Calculated properties

Calculations on Sr on Hf's site next to interstitial H in HfO2 [Pca21] (charge -3, C1 symmetry, local vibrational mode: the 3rd highest of 3) with HSE06 at r²SCAN's lattice yield a harmonic wavenumber of 1148 cm-1.